According to HSE06, Te on O's site in alpha-quartz SiO2 (P3221) (in its lowest form at each charge) (remark: the supercell may bias an open shell's anisotropy; not checked against measurements) has a lowest principal value of the elastic dipole (positive if it expands the crystal) (charge +1, Fermi level at the valence band top) of 1.7 eV, a middle principal value of the elastic dipole (positive if it expands the crystal) (charge +1, Fermi level at the valence band top) of 4.7 eV and a highest principal value of the elastic dipole (positive if it expands the crystal) (charge +1, Fermi level at the valence band top) of 14.4 eV. According to DD-r2SCAN, a vacancy of N next to a vacancy of Si in β-Si3N4 (P63/m) (in its lowest form at each charge) (remark: the supercell may bias an open shell's anisotropy; not checked against measurements) has a lowest principal value of the elastic dipole (positive if it expands the crystal) (charge 0) of 5.3 eV, a middle principal value of the elastic dipole (positive if it expands the crystal) (charge 0) of 8.0 eV and a highest principal value of the elastic dipole (positive if it expands the crystal) (charge 0) of 16.3 eV. According to HSE06, interstitial B in zinc-blende GaAs (F-43m) (in the lowest form on its migration path) (remark: a rival form or path lies close; the same calculation in r2SCAN missed its lab check) has a lowest principal value of the elastic dipole (positive if it expands the crystal) (charge -1, Fermi level at the valence band top) of -1.5 eV, a middle principal value of the elastic dipole (positive if it expands the crystal) (charge -1, Fermi level at the valence band top) of 3.1 eV and a highest principal value of the elastic dipole (positive if it expands the crystal) (charge -1, Fermi level at the valence band top) of 15.3 eV. According to DD-r2SCAN, F on O's site next to interstitial F in InGaZnO4 (P2/m) (with its cations ordered, in its lowest form at each charge) (remark: the supercell may bias an open shell's anisotropy; not checked against measurements) has a lowest principal value of the elastic dipole (positive if it expands the crystal) (charge +1, Fermi level at the valence band top) of 12.4 eV, a middle principal value of the elastic dipole (positive if it expands the crystal) (charge +1, Fermi level at the valence band top) of 14.6 eV and a highest principal value of the elastic dipole (positive if it expands the crystal) (charge +1, Fermi level at the valence band top) of 17.8 eV.